{"compound": "trigonal ordered GaP0.5As0.5", "space_group": "P3m1", "system": "on the lattice of In2PAs", "method": "GFN1-xTB (tight binding)", "remark": "without LO-TO splitting", "highest optical phonon frequency at Γ [cm^-1]": 257}